Computed values

We ran SCAN on ordered InSb$_{0.75}$P$_{0.25}$ [#215] and found that its energy relative to the composition-weighted average of InP and InSb in their F$\bar{4}$3m forms is 38.15 meV per atom.
We ran GGA-PBE on In4SbP3 [P-43m] (remark: doubtful: it includes the strain energy of another functional's geometry) and found that its energy relative to the composition-weighted average of InP and InSb in their F$\bar{4}$3m forms is 43.09 meV per atom.